First-principles data

Crystal  Method  Remark  Result
single Bi adatom on diamond(111):H with every top C atom bearing one H  HSE06//r2SCAN+rVV10  the same calculation in r2SCAN+rVV10 missed its lab check on barriers; a barrier under about 0.01 eV isn't resolved  Ed (hopping, easiest direction) 0.000 eV
a single Rh adatom on monolayer h-BN  rev-vdW-DF2  the same calculation in r2SCAN+rVV10 missed its lab check on barriers  Ed (hopping, easiest direction) 0.049 eV
single Cu adatom on O-covered Rh(111) (θ_O = 0.25 ML)  DFT-PBEsol  not checked against measurements; the search for paths was incomplete; the added element's arrangement is assumed  Ed (hopping, easiest direction) 0.496 eV
single Co adatom on one layer of pseudomorphic Ru on Ir(111)  RPBE  not checked against measurements; the added element's arrangement is assumed  Ed (hopping, easiest direction) 0.265 eV
isolated Fe atom on Ru(0001) precovered with 1 ML of fcc-site H  rev-vdW-DF2  the same calculation in r2SCAN+rVV10 missed its lab check on barriers  Ed (hopping, easiest direction) 0.438 eV
single In adatom on the Cu(110) surface  r2SCAN+rVV10  this method missed its lab check on barriers  Ed (hopping, easiest direction) 0.212 eV; activation energy for adatom hopping in the second easiest direction 0.717 eV; adatom–surface atom exchange barrier, Eex 0.321 eV
a single Zr adatom on Nb(110)  RPBE  the same calculation in r2SCAN+rVV10 missed its lab check on barriers  Ed (hopping, easiest direction) 0.166 eV
single Ru adatom supported on a MoSe₂ monolayer sheet  rev-vdW-DF2  the same calculation in r2SCAN+rVV10 missed its lab check on barriers  Ed (hopping, easiest direction) 1.037 eV
single Mo adatom on N-covered Pt(111) (θ_N = 0.25 ML)  RPBE  not checked against measurements; the adatom is metastable, as it's lower once it enters or rearranges the surface; it may sink or react before it hops; the added element's arrangement is assumed  Ed (hopping, easiest direction) 0.983 eV
a single Na adatom on Al(100)  RPBE  the same calculation in r2SCAN+rVV10 missed its lab check on barriers  Ed (hopping, easiest direction) 0.134 eV
single H adatom supported on a WS₂ monolayer sheet  rev-vdW-DF2  the same calculation in r2SCAN+rVV10 missed its lab check on barriers  Ed (hopping, easiest direction) 0.274 eV
single In adatom on the Ta(100) surface  r2SCAN+rVV10  this method missed its lab check on barriers  Ed (hopping, easiest direction) 0.950 eV
single Nb adatom on the W(100) surface  DFT-PBEsol  the same calculation in r2SCAN+rVV10 missed its lab check on barriers  Ed (hopping, easiest direction) 1.611 eV; activation energy for adatom hopping in the second easiest direction 2.294 eV; adatom–surface atom exchange barrier, Eex 2.007 eV
a single Na adatom on Si(100)-(2×1), with one H on each dimer atom  HSE06//r2SCAN+rVV10  the same calculation in r2SCAN+rVV10 missed its lab check on barriers; may depend on the cell and k-mesh  Ed (hopping, easiest direction) 0.066 eV; activation energy for adatom hopping in the second easiest direction 0.305 eV
lone In adatom on an octahedrally coordinated (1T) PtSe₂ monolayer  r2SCAN+rVV10  this method missed its lab check on barriers; may depend on the cell and k-mesh  Ed (hopping, easiest direction) 0.163 eV
one adsorbed Ir atom on the bare (100) surface of ZrN  rev-vdW-DF2  the same calculation in r2SCAN+rVV10 missed its lab check on barriers; the program warned about an electronic state  Ed (hopping, easiest direction) 0.725 eV
single Hf adatom on the Fe(100) surface  RPBE  the same calculation in r2SCAN+rVV10 missed its lab check on barriers; a lower route may have been missed  Ed (hopping, easiest direction) 0.436 eV
adsorbed In monomer on TiN(111) precovered with one monolayer of F in the positions of the next N atoms  r2SCAN+rVV10  this method missed its lab check on barriers; an idealized termination  Ed (hopping, easiest direction) 0.078 eV
a single P adatom on bare CoSi2(111), ending in a Si-Co-Si trilayer  rev-vdW-DF2  the same calculation in r2SCAN+rVV10 missed its lab check on barriers  Ed (hopping, easiest direction) 0.311 eV